Calculated properties

With r2SCAN+rVV10, we obtain for 2H-MoS2 (P63/mmc) with Zr on 12.5% of the Mo sites (2.3×10²¹ cm⁻³) (bulk layered crystal, periodic array of neutral dopants, at the undoped r2SCAN+rVV10 lattice, site symmetry -6m2) (remark: not checked against measurements) a mean nearest-neighbor distance of Zr of 2.482 Å, a displacement of Zr from the lattice site of 0.00 Å and a mean nearest-neighbor distance of the replaced atom in the undoped host of 2.405 Å.
With r²SCAN, we obtain for InGaZnO4 (R3m) with Zr on 4% of the In sites (4.9×10²⁰ cm⁻³) (crystal with Ga and Zn in separate layers, periodic array of neutral dopants, at the undoped r2SCAN lattice, site symmetry 3m) (remark: not checked against measurements) a mean nearest-neighbor distance of Zr of 2.140 Å, a shortest nearest-neighbor distance of Zr of 2.107 Å, a longest nearest-neighbor distance of Zr of 2.174 Å, a displacement of Zr from the lattice site of 0.22 Å and a mean nearest-neighbor distance of the replaced atom in the undoped host of 2.188 Å.
With r²SCAN, we obtain for Zn2SnO4 (P4122) with 6.25% of the Sn atoms replaced by Zr (7.7×10²⁰ cm⁻³) (periodic array of neutral dopants, at the undoped r2SCAN lattice, site symmetry 2) (remark: not checked against measurements) a mean nearest-neighbor distance of Zr of 2.109 Å, a shortest nearest-neighbor distance of Zr of 2.023 Å, a longest nearest-neighbor distance of Zr of 2.198 Å, a displacement of Zr from the lattice site of 0.09 Å and a mean nearest-neighbor distance of the replaced atom in the undoped host of 2.076 Å.